First-principles data

VNi2Ge [P21/m, monoclinic]; SevenNet-l3i5 (machine-learned potential); shear modulus (Hill average): 24.33 GPa; Young's modulus (Hill average): 69.48 GPa; Poisson's ratio (Hill average): 0.428; longitudinal speed of sound in a polycrystal: 4.872 km/s; transverse speed of sound in a polycrystal: 1.729 km/s; elastic Debye temperature: 253.4 K